Calculated properties

Task: estimate the transition-state theory on HSE06-D3(BJ)//r2SCAN+rVV10 result for the reaction N-H* + RuCpEt(CO)2 → N-RuEt(CO)2* + CpH (RuCpEt(CO)2 = dicarbonyl(cyclopentadienyl)(ethyl)ruthenium) at a full inhibitor layer of acetic acid (bound by AcOH + NH2* → C2H3O2* + NH3; 4.3 per nm²) on amorphous Si3N4 with 4.3 NH2 and 4.3 NH per nm² (1.16 nm² cell, gas at 10 Pa) (remark: not checked against measurements; its edge-sharing tetrahedra may be unusually reactive; one patch of a glass that a learned potential made; the slab has a lower form; with estimated vibrations).
Answer: log10 of the forward rate constant from the adsorbed state (s⁻¹) at 250 °C -15.1

Task: estimate the transition-state theory on optB88-vdW//r2SCAN+rVV10 result for the reaction Mo(cht)(CO)3 → Mo(cht)(CO)2* + CO (Mo(cht)(CO)3 = tricarbonyl(cycloheptatriene)molybdenum) at a full inhibitor layer of butylphosphonic acid (bound by BuPO3H2 + OH* → PC4H10O3* + H2O; 3.4 per nm²) on amorphous SiO2 with 4.1 OH per nm² (1.45 nm² cell, gas at 10 Pa) (remark: not checked against measurements; from a constrained structure, not a true saddle; one patch of a glass that a learned potential made; the slab has a lower form; with estimated vibrations).
Answer: log10 of the forward rate constant from the adsorbed state (s⁻¹) at 250 °C -23.8

Q: What does transition-state theory on rev-vdW-DF2//r2SCAN+rVV10 give for the reaction [C2H3O2]* + MoF6 → F* + [C2H3O2]MoF5* at a full inhibitor layer of acetic acid (bound by AcOH + OH* → C2H3O2* + H2O; 5.4 per nm²) on amorphous Al2O3 with 7.2×10¹⁴ OH/cm² (1.11 nm² cell, gas at 10 Pa) (remark: not checked against measurements; from a constrained structure, not a true saddle; one patch of a glass that a learned potential made; the constraint may raise the top; the reference layer relaxed to a lower form; the slab has a lower form; with estimated vibrations)?
A: The log10 of the forward rate constant from the adsorbed state (s⁻¹) at 400 °C is -4.4.

Q: What does transition-state theory on optB88-vdW//r2SCAN+rVV10 give for the reaction O-[C3H9Si]* + Hf(NMe2)4 → O-Hf(NMe2)3* + [C3H9Si]NMe2 (Hf(NMe2)4 = tetrakis(dimethylamido)hafnium) at a full inhibitor layer of hexamethyldisilazane (bound by SiMe3(NHSiMe3) + H* → SiC3H9* + SiC3H11N; 2.5 per nm²) on amorphous HfO2 with 6.7×10¹⁴ OH/cm² (1.19 nm² cell, gas at 10 Pa) (remark: not checked against measurements; an unconfirmed saddle; one patch of a glass that a learned potential made; other bonds change too; with estimated vibrations)?
A: The log10 of the forward rate constant from the adsorbed state (s⁻¹) at 250 °C is -9.8.